{"compound": "clean (100) surface of MgO following HF adsorption to a coverage of 5.7 molecules/nm²", "system": "removal of one surface atom as H2O(g), in-plane supercell area: 1.41 nm2", "method": "rev-vdW-DF2//r2SCAN+rVV10", "remark": "not checked against measurements; a rebuilt layer, which a real surface needn't reach; an upper bound", "removal energy of the most easily removed site found, with surface species providing any ligands [eV]": 3.45}